Q: What does MACE-MPA-0 (machine-learned potential) give for Sc3Al2GaN6 in Pmm2?
A: The minimum optical phonon frequency ω_min at the Γ point (imaginary modes negative) is -69.59 cm⁻¹.

Q: What does r2SCAN give for Ti2CN in C2/m?
A: The ρ is 5.141 g cm⁻³, the mean distance to the closest neighbouring atom is 2.124 Å, the lattice parameter a is 9.578 Å, the length of lattice vector b is 4.284 Å, the unit-cell edge length c is 6.062 Å and the lattice angle β of the conventional cell is 108.4 degrees.

Task: estimate the LDA result for Hf4CN3 in Pmmm.
Answer: average DOS within approximately ±0.2 eV of the Fermi level 0.285 states/eV per atom

Q: What does PBE give for In2Ga3P5 in R3m?
A: The me* is 0.07 m₀.

Q: What does PBE give for Ba3TiO5 in I4/mcm (at 4 GPa) (remark: doubtful)?
A: The orientationally averaged effective hole mass (harmonic average) is 1.290 m₀.

Task: estimate the r2SCAN result for WMoO6 in Pc.
Answer: shortest center-to-vertex distance in the O coordination polyhedron 1.731 Å and largest O–ligand distance in the first coordination shell 1.915 Å

Q: What does LDA give for GaSbP2 in P3m1?
A: The V/N is 23.2 Å³/atom.

Task: estimate the SevenNet-l3i5+D3(BJ) (machine-learned potential) result for TaNbSb2 in Imm2 (remark: doubtful: it relaxed to a cell whose proportions differ from the given one's by over 8%).
Answer: Hill shear modulus 34.77 GPa, Young's modulus (Voigt–Reuss–Hill average) 96.30 GPa, ν (Hill average) 0.385, aggregate compressional wave velocity VP 4.200 km/s, S-wave velocity of the polycrystalline material 1.818 km/s and ΘD (elastic) 223.7 K

Task: estimate the PBEsol result for CdZnS2 in P-4m2.
Answer: ρ 4.592 g cm⁻³, mean distance to the closest neighbouring atom 2.382 Å, lattice parameter a 3.932 Å, unit-cell edge length c 5.657 Å and minimum distance from Cd to any other atom 2.510 Å

Q: What does r2SCAN give for B20 cobalt monosilicide?
A: The V/N is 10.6 Å³/atom.

As measured, unstrained SiC (3C, F-43m) has a smallest direct gap of 6.0 eV (298 K).
Q: What does PBE0@PBE give for 4H-SiC in P63mc (+1% biaxial strain in the (10-10) plane)?
A: The calculated minimum direct band gap is 4.978 eV.

Q: What does SevenNet-l3i5 (machine-learned potential) give for WMoAl10 in P312?
A: The V/N is 15.5 Å³/atom.